Calculated properties

Crystal	Space group	System	Method	Remark	Result	experimental value
LiVF$_{6}$	No. 225	-	HSE06+BSE	-	binding energy of the lowest direct exciton 3.863 eV; energy of the lowest bright exciton 2.707 eV	-
ordered Hf$_{0.5}$Ti$_{0.5}$O$_{2}$	No. 109	+3.6% uniaxial strain along [001]	HSE06+BSE	-	binding energy of the lowest direct exciton 0.535 eV; energy of the lowest bright exciton 3.484 eV; refractive index at 589 nm with excitons 2.411	Hf0.5Ti0.5O2 (orthorhombic, Pbcn): refractive index = 2.08 (film, at 550 nm, as deposited, XPS Hf:Ti 0.48:0.52)
KNa$_{2}$POS$_{3}$	No. 8	-	HSE06+BSE	-	binding energy of the lowest direct exciton 1.185 eV; refractive index at 589 nm with excitons 2.069	-
strontium titanium trioxide	No. 167	-	HSE06+BSE	-	binding energy of the lowest direct exciton 0.428 eV; refractive index at 589 nm with excitons 2.524	SrTiO3 (cubic, Pm-3m): refractive index = 2.409 (at 589 nm, synthetic)
Na$_{2}$MoF$_{5}$	No. 123	-	G0W0+BSE	not the ground state	binding energy of the lowest direct exciton 3.709 eV	-
Li$_{2}$TlPO$_{4}$	No. 121	-	HSE06+BSE	-	binding energy of the lowest direct exciton 0.698 eV; energy of the lowest bright exciton 3.868 eV; refractive index at 589 nm with excitons 2.090	-
CNH$_{6}$F	No. 160	-	HSE06+BSE	-	binding energy of the lowest direct exciton 2.002 eV; energy of the lowest bright exciton 6.483 eV; refractive index at 589 nm with excitons 1.500	-
strontium dioxide	No. 15	at 7.5 GPa	HSE06+BSE	-	binding energy of the lowest direct exciton 1.671 eV; refractive index at 589 nm with excitons 1.892	-